{"formula": "bare W(110) vs. amorphous Si3N4, NH2 and NH densities 4.3 and 4.3 nm⁻²", "case": "initial uptake of tetrakis(tert-butoxo)hafnium after the inhibitor acetylacetone (enol) (100 Pa; a full layer wherever it stays), precursor at 10 Pa", "xc": "transition-state theory on r²SCAN+rVV10 (no better than guessing on published processes)", "remark": "this method missed its lab check on sticking probabilities; first steps on ideal surfaces, not a film's selectivity; one patch of a glass that a learned potential made; the slab has a lower form; this approach missed its lab check on selectivity; uptake on W(110) may be too high", "log10[uptake rate on W(110) / uptake rate on Si3N4] at 150 °C": -31.4, "log10[uptake rate on W(110) / uptake rate on Si3N4] at 250 °C": -26.3, "log10[uptake rate on W(110) / uptake rate on Si3N4] at 350 °C": -22.1}